Within DFT-PBEsol, Fe2NiPt in P4mm, No. 99 (+3% uniaxial strain along [001]) is found to have a lattice parameter a of 2.586 Å, a unit-cell parameter c of 22.10 Å, a density of 12.32 g/cm3, a mean nearest-neighbor separation of 2.536 Å, a shortest Fe–X distance (X in the first shell) of 2.511 Å and a d_max from Fe to its first coordination shell of 2.681 Å.